Simulation summary

1. YFe4Ge2 [P42/mnm]: r2SCAN axial strain ε$_{a}$ (%) at a volume strain of 1% 0.46, % change in c per 1% change in cell volume 0.09
2. orthorhombic GdScO$_{3}$: r2SCAN axial strain ε$_{a}$ (%) at a volume strain of 1% 0.25, axial strain ε$_{b}$ (%) at a volume strain of 1% 0.44, % change in c per 1% change in cell volume 0.31
3. AgAsS2 [R-3]: r2SCAN axial strain ε$_{a}$ (%) at a volume strain of 1% 0.02, % change in c per 1% change in cell volume 0.95
4. CaAl$_{2}$O$_{4}$ [P2$_{1}$/m]: r2SCAN axial strain ε$_{a}$ (%) at a volume strain of 1% 0.27, axial strain ε$_{b}$ (%) at a volume strain of 1% 0.36, % change in c per 1% change in cell volume 0.36
5. YWN$_{3}$ [C2/c]: r2SCAN axial strain ε$_{a}$ (%) at a volume strain of 1% 0.36, axial strain ε$_{b}$ (%) at a volume strain of 1% 0.54, % change in c per 1% change in cell volume 0.31
6. Ag$_{2}$SiS$_{3}$ [P2$_{1}$/c]: r2SCAN axial strain ε$_{a}$ (%) at a volume strain of 1% 0.34, axial strain ε$_{b}$ (%) at a volume strain of 1% 0.23, % change in c per 1% change in cell volume 0.51
7. EuCO$_{3}$ [Pnma]: r2SCAN axial strain ε$_{a}$ (%) at a volume strain of 1% 0.61, axial strain ε$_{b}$ (%) at a volume strain of 1% 0.19, % change in c per 1% change in cell volume 0.20
8. Zr$_{2}$MoO$_{4}$(PO$_{4}$)$_{2}$ [Pbcn]: r2SCAN axial strain ε$_{a}$ (%) at a volume strain of 1% 0.60, axial strain ε$_{b}$ (%) at a volume strain of 1% 0.24, % change in c per 1% change in cell volume 0.16
9. Ni$_{2}$GeSi [P2$_{1}$/m]: r2SCAN axial strain ε$_{a}$ (%) at a volume strain of 1% 0.24, axial strain ε$_{b}$ (%) at a volume strain of 1% 0.31, % change in c per 1% change in cell volume 0.45
10. MnAu$_{4}$ [I4/m]: r2SCAN axial strain ε$_{a}$ (%) at a volume strain of 1% 0.33, % change in c per 1% change in cell volume 0.34
11. BiNbO$_{4}$ [Pnna]: r2SCAN axial strain ε$_{a}$ (%) at a volume strain of 1% 0.33, axial strain ε$_{b}$ (%) at a volume strain of 1% 0.34, % change in c per 1% change in cell volume 0.33
12. Ti3O3N2 [Cmcm]: r2SCAN axial strain ε$_{a}$ (%) at a volume strain of 1% 0.19, axial strain ε$_{b}$ (%) at a volume strain of 1% 0.43, % change in c per 1% change in cell volume 0.39
13. GdZnSn$_{2}$ [P4/nmm]: r2SCAN axial strain ε$_{a}$ (%) at a volume strain of 1% 0.26, % change in c per 1% change in cell volume 0.49
14. MgAlO(PO$_{4}$) [P2$_{1}$/c]: r2SCAN axial strain ε$_{a}$ (%) at a volume strain of 1% 0.24, axial strain ε$_{b}$ (%) at a volume strain of 1% 0.35, % change in c per 1% change in cell volume 0.43
15. Ta$_{4}$FeP [P4/mcc]: r2SCAN axial strain ε$_{a}$ (%) at a volume strain of 1% 0.34, % change in c per 1% change in cell volume 0.33
16. MgZn3Se4 [I-42m]: r2SCAN axial strain ε$_{a}$ (%) at a volume strain of 1% 0.34, % change in c per 1% change in cell volume 0.32